Computed values

Crystal; Space group; Theory; Average volume per atom [A^3/atom]
gallium niobium oxide (GaNbO3); Pc; r2SCAN; 13.1
manganese hafnium telluride (MnHf3Te4); P-3m1; r²SCAN+rVV10; 27.8
Al3C2N; P2_1/m; r2SCAN; 11.1
sodium gallium chromium oxide (NaGaCr2O4); R3m; r²SCAN+U; 11.2
scandium aluminum phosphide (ScAlP); P4/nmm; r²SCAN+rVV10; 17.7
ordered CuIn0.5Ga0.25Al0.25S2; P-4; r2SCAN; 19.8
CoInTeO5; P21/c; r²SCAN+U+rVV10; 13.4
aluminum silicide (Al2Si); P3; r2SCAN; 17.6